Computed values

The point defect Al_Fe in monoclinic Fe-Co-Ni compound FeCo8Ni [Pm] (1 out of 4) was studied in DFT-PBEsol, where its substitutional energy equals -1.00 eV. Zn substituting for Pd in L12 TiPd3 [Pm-3m] (1 in 24) was studied in PET-OMat-S (machine-learned potential), where its substitutional energy equals 0.65 eV. As substituting for S (site 1 of 5) in CdZn5S5Se [Cm] (1 in 15) was studied in DFT (LDA) (remark: doubtful: it includes the strain energy of another functional's geometry), where its substitutional energy equals 2.64 eV. Au substituting for B in AgBC4N4 [P-43m] (1 in 4) was studied in MACE-MPA-0 (machine-learned potential), where its substitutional energy equals 3.39 eV. Within hybrid DFT (HSE06), the point defect Nb_Ta in monoclinic titanium tantalum carbide Ti3Ta2C4 [C2/m] (1 out of 6) (remark: doubtful: it includes the strain energy of another functional's geometry) is found to have a substitutional energy of 0.10 eV. The point defect C_O in rhombohedral barium lanthanum ruthenium oxide Ba2LaRuO6 [R-3] (1 out of 18) was studied in MACE-MPA-0 (machine-learned potential) (remark: not the ground state), where its substitutional energy equals 5.37 eV. Within DFT (LDA), Ge substituting for As (next to 6 Zr) in HfZr3Sb2As2 [P3m1] (1 in 8) (remark: doubtful: it includes the strain energy of another functional's geometry) is found to have a substitutional energy of 0.88 eV. Within OFR2, the point defect Ca_Sr (12-fold site) in trigonal strontium indium oxide Sr9In3O2 [P-3m1] (1 out of 18) (remark: doubtful: it includes the strain energy of another functional's geometry) is found to have a substitutional energy of -0.09 eV. Within DFT-PBEsol, the point defect Sb_As in monoclinic In5N2PAs2 [Cm] (1 out of 6) is found to have a substitutional energy of 0.71 eV. The point defect F_O (next to 6 Ba) in rhombohedral barium nickel oxide Ba3NiO4 [R-3c] (1 out of 16) was studied in DFT-PBEsol, where its substitutional energy equals -1.70 eV. Within SCAN+rVV10, the point defect As_Se (site 2 of 3) in trigonal ZrMoSe3Te [P3m1] (1 out of 12) (remark: doubtful: it includes the strain energy of another functional's geometry) is found to have a substitutional energy of 1.31 eV. Within SevenNet-0 (machine-learned potential), the point defect Fe_Mo (site 1 of 3) in monoclinic ordered W0.25Mo0.75S0.25Se1.75 [Pm] (1 out of 12) (remark: doubtful: it includes the strain energy of another functional's geometry) is found to have a substitutional energy of 2.12 eV. Within OFR2, the point defect Pb_Sn in tetragonal ordered ZnSn0.5Ge0.5As2 [I-4] (1 out of 5) (remark: doubtful: it includes the strain energy of another functional's geometry) is found to have a substitutional energy of 0.60 eV. The point defect Al_Zn in orthorhombic zinc gallium oxide ZnGa2O4 [Imma] (1 out of 4) was studied in AM05 (remark: doubtful: it includes the strain energy of another functional's geometry), where its substitutional energy equals -2.61 eV. Within DFT (r2SCAN), the point defect Pb_Sb in hexagonal lanthanum cobalt antimonide La3Co3Sb [P6_3/m] (1 out of 4) (remark: doubtful: the cells may differ in a second way, such as a distortion that only some of them made, so their differences needn't come from the stated change) is found to have a substitutional energy of 0.98 eV. The point defect Rh_Nb in hexagonal niobium sulfide Nb3S4 [P6_3/m] (1 out of 12) was studied in DFT-PBEsol, where its substitutional energy equals 2.39 eV. Within DFT (LDA), the point defect Si_P in monoclinic GaAl2PSb2 [Cm] (1 out of 6) (remark: doubtful: it includes the strain energy of another functional's geometry) is found to have a substitutional energy of 1.72 eV. The point defect Te_Se in rhombohedral palladium thallium selenide Pd3Tl2Se2 [R-3m] (1 out of 8) was studied in DFT (r2SCAN), where its substitutional energy equals 0.30 eV. The point defect In_Ge (site 5 of 8) in monoclinic Sn3Ge8Si3 [Cm] (1 out of 16) was studied in optB88-vdW (remark: doubtful: it includes the strain energy of another functional's geometry), where its substitutional energy equals 0.34 eV. Within DFT (r2SCAN), S substituting for Se in MgCdZn2Se4 [I-42m] (1 in 16) is found to have a substitutional energy of -0.23 eV. Within DFT (r2SCAN), Bi substituting for Te (next to 3 Hf) in a sheet of Hf3TiTe8 (1 in 24) is found to have a substitutional energy of 1.91 eV. Within BEEF-vdW, the point defect Cd_Mg in tetragonal Mg-Hf-Ir compound MgHfIr2 [P4/mmm] (1 out of 8) is found to have a substitutional energy of 1.16 eV. Within DFT-PBEsol, Cr substituting for Si in Zr2Si [I4/mcm] (1 in 8) is found to have a substitutional energy of 3.54 eV. The point defect Hf_Ti in tetragonal Ti2IrRhNi2Al2 [P-4m2] (1 out of 8) was studied in PET-OMat-S (machine-learned potential), where its substitutional energy equals 0.02 eV. Zr substituting for V in Ca3V2O8 [C2/m] (1 in 8) was studied in DFT-PBEsol, where its substitutional energy equals 1.81 eV. Within r2SCAN+SOC, the point defect Ag_Au (next to 6 Al) in orthorhombic Sr-Au-Al compound Sr2Au5Al5 [Pmmm] (1 out of 10) (remark: doubtful: it includes the strain energy of another functional's geometry) is found to have a substitutional energy of 0.77 eV. Within PET-OMAD-S (machine-learned potential), the point defect Cu_Zn in antiperovskite Ni3ZnC (1 out of 8) is found to have a substitutional energy of 0.84 eV. The point defect Br_S (site 1 of 2) in monoclinic ordered PbS0.6Se0.4 [C2/m] (1 out of 9) was studied in SG4 (remark: doubtful: it includes the strain energy of another functional's geometry), where its substitutional energy equals -0.04 eV. Within OFR2, the point defect Cd_Zn in orthorhombic Mg-Zn-Sn compound MgZnSn [Cmc2_1] (1 out of 8) (remark: doubtful: it includes the strain energy of another functional's geometry) is found to have a substitutional energy of 0.24 eV. The point defect S_O in cubic scandium aluminum oxide Sc6Al2O [Fm-3m] (1 out of 4) was studied in DFT-PBEsol, where its substitutional energy equals 3.31 eV. The point defect Al_Cd (site 2 of 3) in monoclinic Cd3PCl3 [Pm] (1 out of 12) was studied in PET-OMat-S (machine-learned potential), where its substitutional energy equals -0.37 eV. The point defect Al_Ge in rhombohedral magnesium copper germanide Mg2Cu3Ge [R-3m] (1 out of 4) was studied in DFT (r2SCAN), where its substitutional energy equals -0.51 eV.